Simulation summary

At the rVV10 level, monoclinic Sn3S2Se4 [Cm, no. 8] ((001)-plane biaxial strain: +1.5%, cell clamped out of plane) shows an E_strain of 3.096 meV/atom and an average in-plane stress (tensile positive) of 1.226 GPa.